Simulation summary

Formula  System  Functional  Remark  Cu 2p3/2 binding energy (referenced to the Fermi level, calibrated to one measured line) [eV]  Cu 2p3/2 binding energy shift relative to the substrate peak [eV]
clean Cu(111)  surface Cu atom (bonded to H and 9 Cu, and to Si of the adsorbate; 0.1 Å above the adsorbate-free surface's top heavy atom) beside reacted SiH3Cl (split into ClH2Si (on Cu) and H (on Cu)), coverage 1.14 × 10¹⁴ cm⁻²  RPBE ΔSCF on r2SCAN+rVV10 geometries  its lab check passed, but had no case like this; other products may be lower  933.10  0.29